[DFT-r2SCAN] RbPb2BiSe4 (R-3m): formation enthalpy = -0.79 eV/atom
[DFT-r2SCAN] (1 0 1) RhSn2 surface (I4/mcm): E_surf = 0.83 J m⁻²
[DFT-r2SCAN] Ni2FeGa (P4/mmm): magnetization M = 0.98 μ_B/atom [experiment: Ni2FeGa (orthorhombic martensite): saturation moment per atom 0.792 μB (5 K)]
[the RPA on two polymorphs (on r2SCAN's orbitals)] MnP-type WP: RPA energy relative to the other polymorph = 26 meV atom⁻¹